| formula | space group | system | method | remark | result | experiment |
|---|---|---|---|---|---|---|
| Sn14SiC | I-42m, tetragonal | - | PET-OMat-S (machine-learned potential) | - | isotropic aggregate VP 3.578 km s⁻¹; transverse acoustic velocity vT in polycrystalline form 2.020 km s⁻¹; ΘD (elastic) 209.8 K | - |
| MgPbS2 | C2/m | (100) surface, 22.5 Å film | DFT (r2SCAN) | - | E_surf 0.19 J/m^2 | - |
| TaW6 | - | film with its surfaces parallel to the (10-10) planes, thickness ≈ 10 Å, indexed as {541} in the underlying cubic cell | DFT (PBEsol) | - | workfunction 4.61 eV | - |
| Mg3PtGa3Ge2 | P-62m | (10-10) surface, 11.7 Å film | BEEF-vdW | doubtful: it includes the strain energy of another functional's geometry | E_surf 0.69 J/m^2 | - |
| Ti4Co5Cu(1 1 0) surface | P4/mmm, tetragonal | thickness t = 8.4 Å | HSEsol | doubtful: it includes the strain energy of another functional's geometry | E_surf 2.17 J/m^2 | - |
| GeSiC | I-4m2 | (100) surface, 8.3 Å film | DFT (r2SCAN) | - | E_surf 1.45 J/m^2 | - |
| CdInGaO4 | Cm | N substituting for O (next to 2 Cd, 1 Ga and 1 In), 1 in 16 | hybrid DFT (HSE06) | doubtful: it includes the strain energy of another functional's geometry | ΔE_sub 4.70 eV | - |
| TaWMo6 | P4/mmm, tetragonal | - | DFT (PBEsol) | - | density of electronic states g(E) within roughly 0.4 eV on either side of the Fermi level 0.508 states/eV per atom | - |
| Li2PtF6 (lithium hexafluoroplatinate(IV)) | P42/mnm, tetragonal | (1 0 0) facet, thickness t = 4.6 Å | mTASK | - | EA 6.45 eV | - |
| Ba2Ti3Se8 | C2/m | - | hybrid DFT (HSE06) | - | calculated band gap 1.20 eV | - |
| SiGe(1 0 0) surface | Fmmm, orthorhombic | H-terminated 13.7 Å slab | r²SCAN+SOC | - | calculated band gap 0.74 eV | Si0.5Ge0.5 (alloy, amorphous): optical gap 1.45 eV (film, hydrogenated a-Si,Ge:H, about 50 at.% Ge, glow discharge, Tauc plot) |
| delta-molybdenum mononitride | P63mc, hexagonal | substitutional palladium impurity at the molybdenum site (site 1 of 2), substituted fraction x = 1/16 | DFT (r2SCAN) | - | lattice constant a 5.762 angstrom; length of lattice vector c 5.646 angstrom; ΔV/V (per-atom volumes) 1.000 % | - |
| Ti2Nb | - | film with its surfaces parallel to the (001) planes, ~13 Å thick, outermost Ti replaced by Ta | DFT (r2SCAN) | - | workfunction 3.58 eV | - |
| NbWS3Se | P1, triclinic | - | rev-vdW-DF2 | - | calculated band gap 0.00 eV | - |
| Ta6S11Br | P31m, trigonal | middle impurity pair | r²SCAN+D3(BJ)-ATM | doubtful: the cells may differ in a second way, such as a distortion that only some of them made, so their differences needn't come from the stated change | pair association energy (negative favors association) -0.273 eV | - |
| Sn8Ge7Si | P1, triclinic | substitutional aluminum impurity at the tin site (site 3 of 8), substituted fraction x = 1/16 | SevenNet-l3i5 (machine-learned potential) | - | ΔE_sub -0.17 eV | - |
| Cs2KRbTeSe5 | Cm | - | DFT (LDA) | doubtful: it includes the strain energy of another functional's geometry | formation energy per atom -0.89 eV/atom | - |
| La2Pt3AgSn4 | P-4m2, tetragonal | neutral tin vacancy (site 1 of 3), 30 atoms per supercell, pure elements as reference | PET-OMAD-S (machine-learned potential) | - | defect formation energy 1.98 eV | - |
| IrNi5 | P-62m, hexagonal | - | HSE03 | - | calculated band gap 0.00 eV | - |
| Zr4CoGa | P4/mcc, tetragonal | - | DFT (r2SCAN) | - | formation energy per atom -0.33 eV/atom | - |
| tetragonal Pt3Al | P4/mbm, tetragonal | substitutional arsenic impurity at the aluminum site, substituted fraction x = 1/8 | DFT (PBEsol) | - | ΔE_sub 2.32 eV | - |
| Fe4Zn3 | - | (001) film, about 10 Å thick ({100} on the underlying cubic axes), with Ag for the outermost Zn | SCAN+rVV10 | - | workfunction 4.42 eV | - |
| Mg2CdHgTe4 | P3m1, trigonal | substitutional bismuth impurity at the mercury site, substituted fraction x = 1/4 | DFT (r2SCAN) | doubtful: the moment doesn't fit the electron count, so bands are partly filled on this k-mesh | net magnetic moment of the simulation cell (spin only) 0.778 μ_B; maximum local spin moment 0.322 μ_B | - |
| BaSrGe2 | Pmc21 | neutral Ba vacancy, 32-atom cell | DFT (PBEsol) | - | density of electronic states g(E) within roughly 0.4 eV on either side of the Fermi level 0.423 states/eV per atom | - |